Compound; Space group; Theory; Result; experiment
TbY3O6; Ia-3; DFT-HSE06; "theoretical density 5.80 g/cm3; ΔE vs. competing phases 3 meV atom⁻¹"; -
CsW₆Sb₂O₂₄(NO₂); R3; r2SCAN+U; "theoretical density 5.80 g/cm3; ΔE vs. competing phases 33 meV atom⁻¹"; -
WRe₈C; P3m1; DFT-r2SCAN; "theoretical density 20.15 g/cm3; ΔE vs. competing phases 41 meV atom⁻¹; atomisation energy per atom 7.59 eV per atom; N(E_F) 0.61 per eV per atom"; -
Hf4C3; C2/m; DFT-r2SCAN; "theoretical density 12.49 g/cm3; ΔE vs. competing phases 13 meV atom⁻¹; atomisation energy per atom 7.92 eV per atom; N(E_F) 0.29 per eV per atom"; -
SrCu2Si2; I4/mmm; DFT-r2SCAN; "theoretical density 5.22 g/cm3; ΔE vs. competing phases 16 meV atom⁻¹; atomisation energy per atom 4.16 eV per atom; N(E_F) 0.31 per eV per atom"; -
TaNbNi8; P4/m; DFT-r2SCAN; "theoretical density 10.52 g/cm3; ΔE vs. competing phases 54 meV atom⁻¹; atomisation energy per atom 5.36 eV per atom; N(E_F) 1.18 per eV per atom"; -
TlFeO₂; P2₁2₁2₁; r2SCAN+U; "theoretical density 7.35 g/cm3; ΔE vs. competing phases 18 meV atom⁻¹"; -
Y₂Zn₁₅Al₂; R3̄m; DFT-r2SCAN; "theoretical density 6.79 g/cm3; ΔE vs. competing phases 1 meV atom⁻¹; atomisation energy per atom 2.25 eV per atom; N(E_F) 0.17 per eV per atom"; -
α-V2O5; Pmmn; r2SCAN+D4; "theoretical density 3.46 g/cm3; ΔE vs. competing phases 14 meV atom⁻¹"; density = 3.36 g/cm³ (shcherbinaite, synthetic)
NiBe₃Al₂; P6₃/mmc; DFT-r2SCAN; "theoretical density 3.73 g/cm3; ΔE vs. competing phases 19 meV atom⁻¹; atomisation energy per atom 4.16 eV per atom; N(E_F) 0.15 per eV per atom"; -
Sc8Sb7Te; Fm-3m; r2SCAN+rVV10; "theoretical density 5.53 g/cm3; ΔE vs. competing phases 0 meV atom⁻¹; atomisation energy per atom 4.66 eV per atom; N(E_F) 0.22 per eV per atom"; -
Ag₂ZnSnS₄; I4̄; r2SCAN+rVV10; "theoretical density 4.85 g/cm3; ΔE vs. competing phases 8 meV atom⁻¹; atomisation energy per atom 3.46 eV per atom"; density = 4.822 g/cm³ (pirquitasite, X-ray density, natural mineral)
Ti₄V₄Fe₁₅Si₉; F4̄3m; DFT-r2SCAN; "theoretical density 6.73 g/cm3; ΔE vs. competing phases 91 meV atom⁻¹; atomisation energy per atom 5.03 eV per atom; N(E_F) 0.34 per eV per atom"; -
MgMo6O12; R-3; DFT-r2SCAN; "theoretical density 5.82 g/cm3; ΔE vs. competing phases 121 meV atom⁻¹; atomisation energy per atom 5.71 eV per atom"; -
CaIn5Pb2; P4/mmm; DFT-PBEsol; "theoretical density 8.00 g/cm3; ΔE vs. competing phases 33 meV atom⁻¹; N(E_F) 0.48 per eV per atom"; -
TiW₇PdBi; P4/nmm; DFT-r2SCAN; "theoretical density 15.82 g/cm3; ΔE vs. competing phases 14 meV atom⁻¹; atomisation energy per atom 6.80 eV per atom; N(E_F) 0.49 per eV per atom"; -
Sc₃AsSe₂; R3̄m; DFT-r2SCAN; "theoretical density 4.93 g/cm3; ΔE vs. competing phases 7 meV atom⁻¹; atomisation energy per atom 5.11 eV per atom; N(E_F) 0.47 per eV per atom"; -
TiW18O38; C2/m; r2SCAN+U; "theoretical density 9.99 g/cm3; N(E_F) 0.03 per eV per atom"; -
La₄Mg₂P₃S₂; P3̄m1; r2SCAN+rVV10; "theoretical density 4.74 g/cm3; ΔE vs. competing phases 20 meV atom⁻¹; atomisation energy per atom 5.16 eV per atom; N(E_F) 0.35 per eV per atom"; -
BeAl2Te4; Amm2; r2SCAN+rVV10; "theoretical density 4.61 g/cm3; ΔE vs. competing phases 91 meV atom⁻¹; atomisation energy per atom 3.48 eV per atom"; -
Mn(BF₄)F; C2/c; r2SCAN+U; "theoretical density 2.73 g/cm3; ΔE vs. competing phases 17 meV atom⁻¹"; -
Cu₂MnSnO₄; P2/m; r2SCAN+U; "theoretical density 5.82 g/cm3; ΔE vs. competing phases 68 meV atom⁻¹"; -
BaSr₂Hf₆N₉; P6₃/mmc; DFT-r2SCAN; "theoretical density 10.29 g/cm3; ΔE vs. competing phases 18 meV atom⁻¹; atomisation energy per atom 6.56 eV per atom; N(E_F) 0.21 per eV per atom"; -
Bi(IO₃)(SO₄); P2₁/c; r2SCAN+rVV10; "theoretical density 5.74 g/cm3; ΔE vs. competing phases 31 meV atom⁻¹; atomisation energy per atom 3.81 eV per atom"; -